{"formula": "Li6Mn2ON2S", "sg": "Pc", "case": "(010) surface", "xc": "r²SCAN", "E_surf [J/m^2]": 0.98}
{"formula": "beta-BBO(10-14)", "xc": "r²SCAN", "E_surf [J/m^2]": 0.45}
{"formula": "D019 Fe3Ga", "xc": "r²SCAN", "anisotropy field μ0H_A (self-consistent r2SCAN) [T]": -0.8, "magnetic hardness parameter κ (self-consistent r2SCAN)": 0.00, "theoretical limit of the maximum energy product (self-consistent r2SCAN) [kJ/m³]": 0, "magnetic polarization (J = μ_0M) from r2SCAN [T]": 1.78}
{"formula": "ScVMoO7", "sg": "P21/c", "xc": "r2SCAN+rVV10", "volume [Å3/atom]": 15.2}